CoNiIn2(110) surface [P4/mmm], 8.6 Å film by LDA → computed electronic band gap 0.00 eV
GaAlNP(11-20) surface [P3m1], 3.5 Å film by HSE06 → computed electronic band gap 3.31 eV